DFT results

formula & case & functional & remark & anisotropic hyperfine parameter b for ¹⁰⁵Pd (A∥ = a + 2b) [MHz] \\
\hline
4H-silicon carbide & substitutional Pd impurity at the Si site, 4H polytype, charge -1, spin 3/2, on the hexagonal site of Si, about C3v symmetry, nucleus: Pd with 4 C at 2.08 to 2.09 Å, part of the defect and with the most spin & r2SCAN on HSE06 geometries & transition-metal guests' couplings missed their lab check; the orbital term is left out, and may be large & 0.48 \\